Simulation summary

## intermediate of the gas-phase ligand exchange Mo(CH2CHCH2)Cp(CO)2 + BCl3 → MoCpCl(CO)2 + BCl2CH2CHCH2, singlet, with both the reactant and the product bonds
ωB97X-D3(BJ) results
B-C distance (bond that the reaction forms): 1.60 Å
B-C Mayer bond order (bond that the reaction forms): 1.09

## gas-phase ligand exchange B(CH3)3 + Si(CH3)3(N(CH3)2) → B(CH3)2(N(CH3)2) + Si(CH3)4
ωB97X-D3(BJ) results
B-C distance (reacting bond in the first reactant): 1.58 Å
B-C Mayer bond order (reacting bond in the first reactant): 1.19
Hirshfeld charge on the B in the first reactant: 0.20 e
Si-N distance (reacting bond in the second reactant): 1.74 Å
Si-N Mayer bond order (reacting bond in the second reactant): 1.07
Hirshfeld charge on the Si in the second reactant: 0.41 e